First-principles data

[HSE06] Ag2RuTaO6 (#148): energy of formation = -1.3 eV per atom